Q: What does HSE06 hybrid DFT give for the gallium ruthenium chloride GaRuCl₅ [C2/c]?
A: The theoretical minimum direct band gap is 2.41 eV.